DFT results

Compound	Case	Theory	Remark	Ionization energy [eV]
In₂PBr	sheet	HSE06@PBE	doubtful: the k-points may have missed a band edge, or a crossing of bands	5.75
Bi₂Sb₄Se₃Te₆	sheet	GGA-PBE	-	5.14
ZnO	sheet, fixed NiO cell	GGA-PBEsol	-	2.89
SiV₂MoO₁₀	sheet, in-plane uniaxial ε = +3%, ⊥ shortest lattice translation, other dimensions kept constant	DFT-LDA	-	8.45
GeSe	sheet	GGA-PBE	-	4.80
HfPtS2Se2	sheet	GGA-PBE	-	5.42
TiSSe	sheet, fixed ZrSSe cell	PBE+SOC	-	5.70
SnGeO₂	sheet, uniaxial Δa/a0 = -1.2%, with a the shortest lattice vector	GGA-PBEsol	-	5.49
TaNbSe2S2I4	sheet, +3% uniaxial strain in its plane, at right angles to a shortest lattice vector, other dimensions held	GGA-PBE	-	5.06
WS₂	sheet	DFT-LDA	-	5.95
PbGeO2	sheet	HSE	-	5.16
InSbSeTe₂	sheet, under an in-plane biaxial strain of +1.5%	HSE06@PBE	doubtful	5.81
GeBi₂Te₄	sheet, uniaxial Δa/a0 = +1%, with a the shortest lattice vector	HSE	doubtful: the k-points may have missed a band edge, or a crossing of bands	5.47
WMo₃O₁₂	sheet, uniaxial strain of +2% in the sheet plane, transverse to the shortest primitive vector	r²SCAN	doubtful	8.32
AuI	sheet	GGA-PBE	-	5.07
MoSe2	sheet, on the lattice of MoS2	RPBE	-	5.03
SnGeS2Se2	sheet	MS2	-	6.08
Ga₃TeSeS	sheet, under an in-plane biaxial strain of +3%	DFT-LDA	-	5.80
W₂S₃Se	sheet	GGA-PBEsol	doubtful	5.77
Pb2SSe	sheet	GGA-PBEsol	doubtful	4.32
Bi₂SSeTe	sheet	HSE	doubtful	6.30
Bi₂ScSbSe₂Te₄	sheet, under an in-plane biaxial strain of +3%	GGA-PBE	doubtful	5.63
W3S5Te	sheet	HSE	doubtful	5.46
Hf₃S₅Te	sheet	GGA-PBEsol	-	5.88